Formula  Space group  Method  Remark  Formation energy from the elements [eV per atom]
Mg₂Ru₂O₈ClF  Cm  GGA-PBEsol  -  -1.4
GeSi₆C  P-42m  HSE  doubtful: it includes the strain energy of another functional's geometry  0.2
Cs₂KBr₃  P-3m1  MS0  -  -2.0
CuZn₅  R32  SevenNet-l3i5 (machine-learned potential)  doubtful: it relaxed to a cell whose proportions differ from the given one's by over 8%  -0.1